First-principles data

- InGa2AlSb4 (Pmm2), -0.5% uniaxial strain along [100]: PET-OMAD-S (machine-learned potential) cell volume per atom 30.0 Å^3/atom
- orthorhombic Pb4S3Se (Cmmm, No. 65), (001) in-plane biaxial strain of +1.5%: PBE cell volume per atom 28.4 Å^3/atom
- orthorhombic TaNb3Bi4 (Pmm2, No. 25), uniaxial [001] strain of +1%: PBE cell volume per atom 23.4 Å^3/atom
- rhombohedral Gd3Cu2Ga7 (R-3m, No. 166): PBE+U cell volume per atom 18.6 Å^3/atom